Computed values

Within r2SCAN+rVV10, AcNiSi(001) [P4/nmm] (no spin) is found to have an electron work function of 2.69 eV.
K2BaTe2(01-12) [P-3m1] was studied in r2SCAN+rVV10, where its surface energy σ equals 0.32 J/m².
the HO–Si–S–Si(O)(O)–OCH3 surface dimer under +0.5% strain was studied in VASP (PBE, initial state), where its oxygen 1s binding-energy shift ΔE_B equals -0.46 eV and its Si(2p) core-electron binding energy shift at the right atom equals 1.89 eV.
GdAl4 [Imma] was studied in DFT-r2SCAN, where its magnetization M equals 0.00 Bohr magnetons per atom.
B2 IrAl [Pm-3m] was studied in DFT-r2SCAN, where its magnetization M equals 0.00 Bohr magnetons per atom.
TlAcTe2(111) [Fm-3m] (another cut) was studied in r2SCAN+rVV10, where its surface energy σ equals 0.53 J/m².
Ag5Ga5Te6S4 [P2] was studied in r2SCAN+rVV10, where its magnetization M equals 0.00 Bohr magnetons per atom.
Within DFT-r2SCAN, Rb2Pb2O3 [I213] is found to have an atomic volume of 24.1 Å³ per atom.
Within DFT-r2SCAN, Ni6SnTe2 [I4mm] is found to have an E_form of -0.14 eV/atom.
Within DFT-r2SCAN, TbCoGa5 [P4/mmm] is found to have a mass density of 7.94 g/cm3, a ΔE vs. competing phases of -2 meV atom⁻¹ and a Fermi-level density of states of 0.26 per eV per atom.
Within DFT-HSE06, CuHg2AlTe4 [I-42m] is found to have a calculated direct gap E_g^dir of 0.98 eV.
CdBr2(0001) [R-3m] was studied in r2SCAN+rVV10, where its E_vac − E_CBM with the slab's XC functional equals 4.13 eV and its ionisation potential (IP) with the slab's exchange-correlation functional equals 7.57 eV.